Task: estimate the Stillinger-Weber (force field) result for Zn4SeS2Te (space group I-4) (+1% biaxial strain in the (100) plane).
Answer: energy relative to the unstrained cell 1.593 meV/atom and mean in-plane stress, positive in tension 1.105 GPa

Q: What does DFT (LDA) give for BiSbAlS4Br (space group Cm) (-1.6% biaxial strain in the (001) plane)?
A: The energy relative to the unstrained cell is 3.556 meV/atom and the mean in-plane stress, positive in tension is -1.556 GPa.

Q: What does TM give for ordered Mg0.5Cd0.5Se (space group P-4m2) (-2.4% biaxial strain in the (001) plane)?
A: The energy relative to the unstrained cell is 4.122 meV/atom and the mean in-plane stress, positive in tension is -0.996 GPa.

Q: What does GAM give for tetragonal copper cadmium germanium selenide (-3.6% biaxial strain in the (001) plane)?
A: The energy relative to the unstrained cell is 13.79 meV/atom and the mean in-plane stress, positive in tension is -2.404 GPa.

Task: estimate the MACE-MPA-0 (machine-learned potential) result for Pd3Nb2 (space group Immm) (+3% uniaxial strain along [010], other dimensions held).
Answer: energy relative to the unstrained cell 11.27 meV/atom and uniaxial stress, positive in tension 7.192 GPa

Task: estimate the DFT (LDA) result for CaSn2S3 (space group I4/mmm) (+1.5% uniaxial strain along [100]).
Answer: energy relative to the unstrained cell 1.141 meV/atom and uniaxial stress, positive in tension 1.168 GPa

Q: What does MACE-MPA-0 (machine-learned potential) give for dimanganese nitride (space group P6_3/mmc) (+2.4% biaxial strain in the (0001) plane)?
A: The energy relative to the unstrained cell is 10.99 meV/atom and the mean in-plane stress, positive in tension is 7.787 GPa.

Q: What does DFT (LDA) give for CaRbCsCl4 (space group I4mm) (+2.4% biaxial strain in the (001) plane, other dimensions held)?
A: The energy relative to the unstrained cell is 7.081 meV/atom and the mean in-plane stress, positive in tension is 1.404 GPa.

Task: estimate the MEAM (force field) result for Pd2Ti (space group I4/mmm) (-3% uniaxial strain along [001], other dimensions held).
Answer: energy relative to the unstrained cell 11.54 meV/atom and uniaxial stress, positive in tension -8.553 GPa

Task: estimate the MS0 result for magnesium carbonate (space group P321) (+1% uniaxial strain along [0001]).
Answer: energy relative to the unstrained cell 0.335 meV/atom and uniaxial stress, positive in tension 1.523 GPa

Task: estimate the DFT-PBEsol result for PbSe2 (space group Pa-3) (+2.4% biaxial strain in the (111) plane).
Answer: energy relative to the unstrained cell 2.674 meV/atom and mean in-plane stress, positive in tension 0.604 GPa

Q: What does r²SCAN+D3(BJ)-ATM+SOC give for TaAg3SSe3 (space group R3m) (-2.25% biaxial strain in the (0001) plane, other dimensions held)?
A: The energy relative to the unstrained cell is 4.790 meV/atom and the mean in-plane stress, positive in tension is -1.244 GPa.

Task: estimate the PET-OMat-S (machine-learned potential) result for FeV2NbTi2 (space group C2/m) (-4.5% biaxial strain in the (100) plane).
Answer: energy relative to the unstrained cell 46.58 meV/atom and mean in-plane stress, positive in tension -11.55 GPa

Task: estimate the DFT-PBEsol result for InZnAsSe (space group R3m) (-1% biaxial strain in the (0001) plane).
Answer: energy relative to the unstrained cell 2.232 meV/atom and mean in-plane stress, positive in tension -1.200 GPa

Q: What does AM05 give for AlIn2N3 (space group P3m1) (-1.5% uniaxial strain along [0001], other dimensions held)?
A: The energy relative to the unstrained cell is 3.187 meV/atom and the uniaxial stress, positive in tension is -4.735 GPa.

Task: estimate the DFT-PBEsol result for Al2Ga5P3Sb4 (space group R3m) (-3% biaxial strain in the (0001) plane).
Answer: energy relative to the unstrained cell 20.32 meV/atom and mean in-plane stress, positive in tension -4.562 GPa

Q: What does PET-OMat-S (machine-learned potential) give for wurtzite cadmium selenide (space group P6_3mc) (-0.5% biaxial strain in the (10-10) plane)?
A: The energy relative to the unstrained cell is 0.307 meV/atom and the mean in-plane stress, positive in tension is -0.335 GPa.

Task: estimate the DFT (LDA) result for Al5C3N (space group P6_3mc) (+1% biaxial strain in the (0001) plane).
Answer: energy relative to the unstrained cell 2.866 meV/atom and mean in-plane stress, positive in tension 4.348 GPa

Q: What does DFT-PBEsol give for ZnHg2Mg2S5 (space group R3m) (-1.5% biaxial strain in the (11-20) plane)?
A: The energy relative to the unstrained cell is 2.939 meV/atom and the mean in-plane stress, positive in tension is -1.352 GPa.

Task: estimate the DFT (r2SCAN) result for CdSiN2 (space group I-42d) (-1.5% biaxial strain in the (001) plane).
Answer: energy relative to the unstrained cell 3.886 meV/atom and mean in-plane stress, positive in tension -3.455 GPa

Q: What does DFT (r2SCAN) give for Fe2CrCSn (space group P4/mmm) (+3% uniaxial strain along [001]) (remark: doubtful)?
A: The energy relative to the unstrained cell is 7.624 meV/atom.

Q: What does MACE-MPA-0+D3(BJ) (machine-learned potential) give for InBPSb (space group R3m) (-0.5% uniaxial strain along [0001])?
A: The energy relative to the unstrained cell is 0.223 meV/atom and the uniaxial stress, positive in tension is -0.625 GPa.

Task: estimate the MEAM (force field) result for Ni2CoFe (space group P4/mmm) (+2% biaxial strain in the (001) plane).
Answer: energy relative to the unstrained cell 7.897 meV/atom and mean in-plane stress, positive in tension 5.437 GPa

Q: What does DFT-PBEsol give for silver aluminium telluride (space group I-42d) (-1.6% biaxial strain in the (110) plane)?
A: The energy relative to the unstrained cell is 3.801 meV/atom and the mean in-plane stress, positive in tension is -1.271 GPa.